First-principles data

crystal & system & method & density of states at the Fermi level [states/eV per atom] & Fermi velocity averaged over the Fermi surface [10⁵ m/s] & energy difference ΔE with respect to the unstrained lattice [meV/atom] & uniaxial stress σ (positive in tension) [GPa] \\
\hline
titanium nitride TiN & +2% axial strain in the [001] direction & PBEsol & 0.415 & 7.212 & 6.767 & 11.12 \\